First-principles data

At the PBE0-D3(BJ)//ωB97X-D3(BJ) level, the gas-phase dissociative ionization e⁻ + Mo(CO)2(PMe3) → Mo(CO)(PMe3) + CO⁺ + 2 e⁻ (remark: not checked against measurements) shows a thermochemical threshold energy at 0 K of 16.69 eV.
At the r2SCAN-D4//ωB97X-D3(BJ) level, the gas-phase electron-impact dissociative ionization CrO2F2 + e⁻ → F⁺ + CrO2F + 2e⁻ (remark: not checked against measurements; the double hybrid and the other functionals disagree) shows a thermochemical threshold energy at 0 K of 22.30 eV.
At the ωB97M-V//ωB97X-D3(BJ) level, the gas-phase ion-pair formation e⁻ + MoCl2(NCMe) → MoCl(NCMe)⁺ + Cl⁻ + e⁻ (NCMe: acetonitrile) (remark: not checked against measurements) shows a thermochemical threshold energy at 0 K of 7.29 eV.
According to CCSD(T)//ωB97X-D3(BJ), e + WOCl3 → Cl + WOCl2+ + 2e (dissociative ionization, gas phase) (remark: not checked against measurements; some of this molecule's thresholds have a large triples correction) has a thermochemical threshold energy at 0 K of 12.41 eV.
According to r2SCAN-D4//ωB97X-D3(BJ), the electron-induced heterolysis SiH(OH)2 → SiH(OH)⁺ + OH⁻ in the gas phase (remark: not checked against measurements) has a thermochemical threshold energy at 0 K of 11.01 eV.
According to B2GP-PLYP-D3(BJ)//ωB97X-D3(BJ), the gas-phase dissociative ionization e⁻ + HfCpCl → HfCl⁺ + Cp + 2 e⁻ (remark: not checked against measurements; a ground state's spin is unsure) has a thermochemical threshold energy at 0 K of 11.73 eV.
According to PBE0-D3(BJ)//ωB97X-D3(BJ), the gas-phase dissociative electron attachment e⁻ + ZnMe(CF3) → Zn(CF3) + CH3⁻ (remark: not checked against measurements) has a thermochemical threshold energy at 0 K of 3.12 eV.
At the PBE0-D3(BJ)//ωB97X-D3(BJ) level, the gas-phase dissociative ionization e⁻ + CdI → Cd + I⁺ + 2 e⁻ (remark: not checked against measurements) shows a thermochemical threshold energy at 0 K of 11.50 eV.
According to CCSD(T)//ωB97X-D3(BJ), the gas-phase electron-impact dissociative ionization Ga(O)H + e⁻ → H⁺ + GaO + 2e⁻ (remark: not checked against measurements) has a thermochemical threshold energy at 0 K of 16.68 eV.
According to B2GP-PLYP-D3(BJ)//ωB97X-D3(BJ), the gas-phase ion-pair formation e⁻ + GeCl3(SMe) → GeCl2(SMe)⁺ + Cl⁻ + e⁻ (remark: not checked against measurements) has a thermochemical threshold energy at 0 K of 7.85 eV.
According to B2GP-PLYP-D3(BJ)//ωB97X-D3(BJ), the gas-phase dissociative electron attachment e⁻ + Si(iBu)Cl3 → Si(iBu)Cl2⁻ + Cl (remark: not checked against measurements) has a thermochemical threshold energy at 0 K of 2.56 eV.
According to CCSD(T)//ωB97X-D3(BJ), the gas-phase dissociative ionization e⁻ + InMe2(SiH3) → InMe2 + SiH3⁺ + 2 e⁻ (remark: not checked against measurements) has a thermochemical threshold energy at 0 K of 10.76 eV.
At the B2GP-PLYP-D3(BJ)//ωB97X-D3(BJ) level, the gas-phase dissociative ionization e⁻ + TiHCl3 → TiHCl2 + Cl⁺ + 2 e⁻ (remark: not checked against measurements) shows a thermochemical threshold energy at 0 K of 17.17 eV.
According to B2GP-PLYP-D3(BJ)//ωB97X-D3(BJ), the gas-phase dissociative electron attachment e⁻ + SiPhF2 → SiF2⁻ + Ph (remark: not checked against measurements) has a thermochemical threshold energy at 0 K of 2.01 eV.
At the r2SCAN-D4//ωB97X-D3(BJ) level, e + RuCl2(CO) → Cl + RuCl(CO)+ + 2e (dissociative ionization, gas phase) (remark: not checked against measurements) shows a thermochemical threshold energy at 0 K of 12.16 eV.
At the CCSD(T)//ωB97X-D3(BJ) level, dissociative electron attachment to gas-phase C3F3 producing CF2⁻ and C2F (parent molecule: trifluoropropargyl radical) (remark: not checked against measurements) shows a thermochemical threshold energy at 0 K of 3.81 eV.